Calculated properties

TASK gives BaBeHSb (P3m1, #156) an effective mass of electrons of 0.55 m0. mTASK gives BaLaH5 (C2/c) an effective mass of electrons of 1.54 m0. r2SCAN gives Cd3MgSe3Te (P3m1, #156) an effective mass of electrons of 0.12 m0. r2SCAN gives NiO6Sn2Zn (R3, #146) an effective mass of electrons of 0.25 m0. PBEsol gives HfLi2O6W (R-3, #148) an effective mass of electrons of 0.66 m0. PBEsol predicts that CaPbCdO2I2 (Cm) has an effective mass of electrons of 0.57 m0. LDA predicts that CdMg2Sn2Te5 (R3m, #160) (remark: doubtful: the gap is so narrow that the bands may be inverted) has an effective mass of electrons of 0.51 m0. r²SCAN+D4 predicts that Ca2MgSbBi (Cmc21) has an effective mass of electrons of 0.30 m0.